Computed values

formula, space group, system, theory, mean outward relaxation of the nearest neighbours around the defect [Å], maximum host-atom displacement Δr_max [Å]
ordered Hf0.75Ti0.25N, Pm-3m, "neutral nitrogen monovacancy (next to 4 Hf and 2 Ti), 32 atoms/cell", r2SCAN meta-GGA, -0.006, 0.025
PtPd4, R-3m, "neutral palladium monovacancy (next to 9 Pd and 3 Pt), 35 atoms/cell", GGA-PBEsol, -0.046, 0.059